Simulation summary

amorphous Ga-Zn-O with Ga:Zn = 1:2, Zn atom (bonded to 4 O; 2.31 Å from the defect) at interstitial H (charge +1; as a hydroxyl; nearest metals Zn at 2.3 Å, Zn at 2.5 Å, Ga at 2.6 Å, Zn at 2.8 Å and Ga at 2.9 Å) by DFT (r2SCAN) (remark: not checked against measurements; a learned potential made the glass; includes a lasting rearrangement of the glass; without the cell's charged background, about 0.2 eV higher per unit of positive charge; with the core hole its sign may differ) => initial-state Zn 1s binding-energy shift (relative to its element's mean in the defect-free film) 0.11 eV, initial-state Zn 1s binding-energy shift (relative to the same atom without the defect) 0.06 eV
TiN (Fm-3m), in biaxial tension in (110), equal strains in the plane, free along its normal by DFT (r2SCAN) (remark: run without spin, though a magnetic state lies lower at the highest stress; past the first instability in r2SCAN) => volume change (at 8% biaxial strain) 12.2 %